Simulation summary

formula & symmetry & case & functional & remark & result \\
\hline
RhNiAl2 & P4/mmm & -1.2% biaxial strain in the (001) plane & PET-OMat-S (machine-learned potential) & - & atomic volume 12.7 Å³ per atom \\
Nb1 Si6 Ta2 & C222 & +2% (001) biaxial strain & r²SCAN & - & calculated bandgap 0.00 eV \\
Au1 La2 O4 & I4/mmm & - & SevenNet-l3i5 (machine-learned potential) & - & atomic volume 15.7 Å³ per atom \\
Li2 O6 Te1 Ti1 & R3 & - & LDA & doubtful: it includes the strain energy of another functional's geometry & formation enthalpy -2.35 eV atom⁻¹ \\
Al1 Co1 Ir1 Ni1 & F-43m & - & PBE & doubtful & spin polarization P close to the Fermi level -58.35 % \\
anti-Ruddlesden-Popper Ba4Sb2O & I4/mmm & under uniaxial strain of +3% in the [110] direction & r²SCAN & - & average transverse strain -0.722 % \\
C1 Ge1 Si1 Sn1 & Pmn21 & - & SevenNet-l3i5 (machine-learned potential) & - & atomic volume 17.3 Å³ per atom \\
NaAgH2O2 & Pma2 & - & PBEsol & - & formation enthalpy -0.94 eV atom⁻¹ \\